Within DFT-r2SCAN, Cs2MnTe2 (Ibam, orthorhombic) is found to have a magnetic moment of 0.00 μB per atom.